formula, space group, case, theory, remark, result
adlayer of chd on Ir(100), -, "1.19 nm² cell, chd: 1,3-cyclohexadiene", rev-vdW-DF2, -, WF at 0.8 per nm² 4.95 eV; mean Bader charge per adsorbate at 0.8 per nm² -0.13 e; WF at 1.7 per nm² 4.41 eV; mean Bader charge per adsorbate at 1.7 per nm² -0.21 e; WF at 2.5 per nm² 4.20 eV; mean Bader charge per adsorbate at 2.5 per nm² -0.23 e
Sc–O bond cleavage in ScCl2(H2O)-OSc(OH)2(H2O) (a cluster model of Sc2O3) by OH⁻ in aqueous solution, -, "3 further explicit waters, etchant at 1 mol/L, hydrolysis", ωB97M-V/SMD//B3LYP-D4, "this method missed its lab check; includes the metal's uptake of water; the metal may hold too few waters; forms with a further bridge, which can be much lower, were left out", relative electronic energy of the pre-reactive complex (separated reactants set to zero) -218.9 kJ mol⁻¹; relative electronic energy of the Sc–O cleavage transition state (separated reactants as zero) -168.1 kJ mol⁻¹; product complex (PC) electronic energy relative to infinitely separated reactants -182.7 kJ mol⁻¹
osmium adatom on silver (111), -, -, PBEsol, the same calculation in r2SCAN+rVV10 missed its lab check on metal adatoms, E_b of the adatom relative to the free atom (negative = bound) -3.294 eV
gas-phase dissociative ionization e⁻ + YCl2(NEt2) → YCl(NEt2) + Cl⁺ + 2 e⁻, -, -, CCSD(T)//ωB97X-D3(BJ), not checked against measurements, thermodynamic threshold (T = 0 K) 18.28 eV
Pd2Si, "P-62m, #189", "niobium diffusion via vacancies, on Pd's site, paired with a vacancy of Pd", r2SCAN, this method missed its lab check, activation energy of diffusion at a fixed vacancy concentration 1.68 eV
"H adsorbed on clean NbN(100), coverage 5.2 nm⁻²", -, 0.78 nm² cell, r2SCAN+rVV10, "a rebuilt layer, which a real surface needn't reach", "⟨q_Bader⟩ before modification, surface N sites taking up 2 added H -1.72 e; mean Bader charge of surface N bonded to 2 added H, after modification -1.33 e; mean interatomic distance, prior to modification, along the N–Nb back bonds that stay intact, for surface N binding 2 added H 2.210 Å; d_bb(N–Nb), mean over intact back bonds, after modification, surface N bonded to 2 added H 2.247 Å"
GaAs, -, "copper–arsenic defect pair (Cu_Ga–As_Ga), in its lowest form at each charge", DD-r2SCAN, -, "lowest eigenvalue of the elastic dipole tensor in charge state -1, with the Fermi level at the VBM (positive for lattice expansion) -0.7 eV; P_2 (principal elastic dipole components ordered P_1 ≤ P_2 ≤ P_3, positive = expansive), q = -1, E_F = E_VBM 1.7 eV; largest eigenvalue of the defect force-dipole tensor at charge -1, with the Fermi level at the valence band edge (positive when the defect expands the lattice) 1.9 eV"
the reaction CH3OH* → CH3* + OH* on Ru(0001) precovered with 1.3 (Cp) per nm², -, 1.59 nm² cell, harmonic transition-state theory on optB88-vdW//rev-vdW-DF2, "the same calculation in rev-vdW-DF2 missed its lab check on clean surfaces' barriers; a structure isn't fully relaxed; a lower path, on which other bonds change too, may exist", "log10 k_f(200 °C) in s⁻¹ -0.1; log10 k_f(300 °C) in s⁻¹ 2.5; log10 k_f(400 °C) in s⁻¹ 4.3; log10 of the reverse rate constant in s⁻¹ at 300 °C, per site at unit coverages -5.4; common logarithm of the reaction probability per surface collision from the gas phase at 300 °C, layer blocking not included -7.8"
interstitial oxygen near the interface of an Al2O3 layer on As-terminated In0.5Ga0.5As(001), -, "0.0 Å into the amorphous Al2O3 from interface 1, the upper As-terminated (001) face of In0.5Ga0.5As against Al2O3, bonded to 2 Al + 1 Ga at charge 0, bonded to 2 Al at charge -2", HSE06, one site in one model; the defect moves or rebonds away from this site, "net spin moment, q = -2 0.00 μ_B; shortest interatomic distance from the O atom to a bonded neighbour, Al, charge state -2 1.668 Å; atomic charge of O in the intrinsic atomic orbital basis, charge state -2 -0.97 e"
OSi2≡Si• centre near the SiO2 interface on Si(001) (model 3), -, "0.7 Å into the Si from interface 2, total charge 0, reaction: Si-H + H′2 → Si-H′ + HH′", HSE06, one path at one site in one model; this method missed its lab check, "E_IS − [E(neutral passivated site) + E(H2, gas)] 0.80 eV; transition-state energy relative to the isolated neutral passivated site and gas-phase H2 2.24 eV"
pristine p(2×2)-reconstructed Ge(100) with buckled dimers, -, "C atom (bonded to 3 H and C; 2.1 Å above the adsorbate-free surface's top heavy atom; one of 2 alike) of intact adsorbed AlEt3, coverage 0.78 per nm²", HSE06 ΔSCF on r2SCAN+rVV10 geometries, "its lab check passed, but had no case like this; at best metastable, as a reacted form is lower", "C 1s binding energy (referenced to the vacuum level of the adsorbate-free surface, calibrated to one measured line) 288.93 eV"
transition state of the gas-phase protolysis NbCp(CO)4 + N2H4 → Nb(NH2NH)(CO)4 + CpH, -, singlet path, ωB97X-D3(BJ), -, magnitude of the imaginary vibrational frequency 1049 1/cm; Hirshfeld fragment charge (first reactant) -0.10 e
Al2O3 on GaAs(001) with As termination, -, As atom (bonded to 2 Ga at 2.39 to 2.48 Å and 1 Al at 2.56 Å; 4.8 Å from the defect's centre; 0.7 Å into the GaAs from the interface) at an As dangling bond (backed by two Ga and one Al) (charge -1; 0.7 Å into the GaAs from the interface) in a stack, HSE06, one small model of the interface, IAO partial charge on As in the ground state -0.33 e
HfO2, "Pca2_1, #29", "zirconium–nitrogen defect pair (Zr_Hf–N_O), charge 0, spin 1/2, on the O site with 3 Hf at a mean 2.10 Å, about C1 symmetry, nucleus: O with 4 Hf at 2.12 to 2.26 Å, 2.8 Å from the atom with the most spin", HSE06, the electron may be partly the host's own, PAW-sphere p spin population of the atom 0.019 electrons
ferroelectric orthorhombic (Pca2_1) Hf0.5Zr0.5O2(111) sandwiched between short-circuited Pt(111) electrodes, -, "6 cation planes thick, ordered alloy, fcc Pt strained to fit the film, abrupt single-domain model, polarization counted from cubic fluorite, with 1/2 H added for each outermost cation at its top interface", TASK on r2SCAN+rVV10 geometries, not checked against measurements; an electrode reconstructed, difference in electron barrier height averaged over both contacts (upward minus downward polarisation) 0.07 eV
α-cristobalite SiO2(101) surface with 2.4 OSi(CH3)3 and 2.4 OH groups per nm², -, "C atom (in a molecule with no bond to the surface; bonded to 2 N) of intact adsorbed 1,3-dimethylimidazol-2-ylidene, coverage 0.61 per nm²", PBEsol ΔSCF on r2SCAN+rVV10 geometries, not checked against measurements; one of several forms of this termination, core-level C 1s binding-energy shift relative to C bonded to 2 N in gaseous IMe 0.17 eV